Calculated properties

[TASK] interstitial H near the interface of nitrided SiO2 on the polar faces of 4H-SiC, 1.0 Å into the 4H-SiC from interface 1, the Si face, (0001), of 4H-SiC against nitrided SiO2, bonded to 1 C + 1 Si at charge +1, bonded to 2 Si at charge -1 (remark: one site in one model; shallow levels aren't counted; its depth differs with its charge): stable charge with the Fermi level at the VBM of 4H-SiC = 1 e, stable charge with the Fermi level at the CBM of 4H-SiC = -1 e